* InGa2P3 [P3m1], +1% biaxial strain in the (0001) plane: PBEsol+D3(BJ) hole eff. mass (directional harmonic avg.) 0.194 m_e, strain energy 2.292 meV/atom, mean in-plane stress σ∥ (positive = tensile) 1.696 GPa
* Sn2GeSiO8 [Pmmm, no. 47]: vdW-DF-C09 hole eff. mass (directional harmonic avg.) 1.624 m_e
* Ba2LaAg5S6 [C2/m, no. 12]: DFT-PBEsol hole eff. mass (directional harmonic avg.) 0.738 m_e
* GaAlAsP [Cm, no. 8], ε = +3% along [100], all other strain components zero: LAK hole eff. mass (directional harmonic avg.) 0.282 m_e
* Al5P4As [I-4, no. 82]: DFT-PBE hole eff. mass (directional harmonic avg.) 0.328 m_e
* Pb2Nb2O7 [Fd-3m], -2.4% biaxial strain in the (001) plane, other dimensions held: DFT (LDA) hole eff. mass (directional harmonic avg.) 1.500 m_e
* SrSc2HfO6 [Imm2, no. 44], (001) in-plane biaxial strain of -1.5%: DFT-PBEsol hole eff. mass (directional harmonic avg.) 1.094 m_e, strain energy 4.045 meV/atom, mean in-plane stress σ∥ (positive = tensile) -3.544 GPa
* K2Zn6O7 [P4_2/mnm, no. 136], (100) in-plane biaxial strain of -1.5%: DFT-PBEsol (remark: doubtful) hole eff. mass (directional harmonic avg.) 1.072 m_e
* Y2ScInN4 [R-3m, no. 166], (10-10) in-plane biaxial strain of +2%: DFT-PBE hole eff. mass (directional harmonic avg.) 0.439 m_e, strain energy 10.67 meV/atom, mean in-plane stress σ∥ (positive = tensile) 6.206 GPa
* YLuO3 [R32, no. 155], (11-20) in-plane biaxial strain of -2%: DFT-PBE (remark: doubtful) hole eff. mass (directional harmonic avg.) 1.937 m_e
* Ba2HfZrO6 [P4/mmm, no. 123], P = 4.5 GPa: DFT-PBEsol (remark: doubtful) hole eff. mass (directional harmonic avg.) 1.188 m_e
* In3AlN4 [Pm]: r2SCAN+D3(BJ) hole eff. mass (directional harmonic avg.) 0.288 m_e
* scandium aluminate [R3m, no. 160], uniaxial strain ∥ [11-20]: -2%: rev-vdW-DF2 hole eff. mass (directional harmonic avg.) 0.876 m_e, strain energy 3.013 meV/atom, uniaxial stress (tension positive) -4.636 GPa
* Mg3CdZn2S6 [Pm, no. 6]: DFT-PBE hole eff. mass (directional harmonic avg.) 0.572 m_e
* Sn2S3Se [P3m1]: PBE+D3(BJ) hole eff. mass (directional harmonic avg.) 0.602 m_e
* NaLiIr2O4 [P2/m, no. 10]: WC (remark: doubtful) hole eff. mass (directional harmonic avg.) 2.300 m_e